Simulation summary

1. reaction Ru(Me-amd)(CO)* → Ru(CO)* + Me-amd* on Ru(10-15) precovered with 11.8 O per nm², 1.35 nm² cell, Me-amd: N,N'-dimethylacetamidinate: r2SCAN+rVV10//rev-vdW-DF2 (remark: the same calculation in rev-vdW-DF2 missed its lab check on clean surfaces' barriers; the saddle has no imaginary mode on a rigid slab; the search may have missed a lower arrangement of the layer; DFT didn't follow the whole path) E$_{a}$ from the adsorbed reactant 1.01 eV